Within PBE, ScGaN2 (C2/m) (on the lattice of ScInN2) is found to have an electron band mass of 0.11 m₀.

thortveitite-type indium germanate (C2/m, no. 12) (+2% strain along [010], no Poisson relaxation) was studied in PBEsol, where its electron band mass equals 0.23 m₀.

monoclinic AlGaS₃ (Cc, no. 9) (-1.5% biaxial strain parallel to (001)) was studied in PBEsol, where its electron band mass equals 0.29 m₀.

Measurements on unstrained SiC (α, P63mc) find an electron mass of 0.6 m_e (averaged effective mass). Within GFN1-xTB (tight binding), trigonal silicon carbide (SiC) (P3m1, no. 156) (+1.5% biaxial strain parallel to (101̄0)) is found to have an electron band mass of 0.62 m₀.

CdZnS2 (Ima2) (-4.5% biaxial strain in the (100) plane, other dimensions held) was studied in PBE, where its electron band mass equals 0.16 m₀.

Within PBE, tetragonal PbSi₉ (I4̄, no. 82) (under +3.6% shear between [110] and [001]) is found to have an electron band mass of 0.33 m₀.

Within PBEsol, Cs2SnAs2 (Ibam) is found to have an electron band mass of 0.19 m₀.

monoclinic aluminum telluride (Al₂Te₃) (Cc, no. 9) was studied in PBEsol (remark: doubtful), where its electron band mass equals 0.40 m₀.

orthorhombic ordered Sn₀.₂Si₀.₈C (Imm2, no. 44) was studied in LDA, where its electron band mass equals 0.30 m₀.

Within PBE, Zr2SnSiO8 (I-4m2) (+2% biaxial strain in the (001) plane, other dimensions held) is found to have an electron band mass of 0.71 m₀.

rhombohedral Cl₃I₃Rb₂Se (R3m, no. 160) was studied in PBEsol, where its electron band mass equals 0.41 m₀.

Within PBE, monoclinic Cl₅Cr₂ (C2/c, no. 15) (remark: doubtful: the gap is so narrow that the bands may be inverted) is found to have an electron band mass of 1.48 m₀.